DFT results

Crystal	System	Method	Remark	Mean ICOHP of the intact Au–Au back bonds before modification, for surface Au bonded to 1 Cl of the added atoms [eV]	Mean ICOHP of remaining gold–gold back bonds after the modification at surface Au attached to 1 added Cl [eV]
Au(100) slab, initially bare, with Cl surface coverage of 5.9 atoms per square nanometre	1.34 nm^2 surface supercell	r2SCAN+rVV10	from a provisional projection	-0.71	-0.66